Computed values

crystal & symmetry & case & functional & result \\
\hline
SnTe3 & P2_1/m, monoclinic & - & DFT-r2SCAN & net spin moment 0.00 μ_B/atom \\
Ti3O4F & C2/m & (111) surface & DFT-r2SCAN & E_surf 0.85 J/m2 \\